1. gas-phase dissociative electron attachment e⁻ + HfCl3(OtBu) → HfCl3⁻ + OtBu: ωB97M-V//ωB97X-D3(BJ) (remark: not checked against measurements) thermochemical threshold energy at 0 K 4.19 eV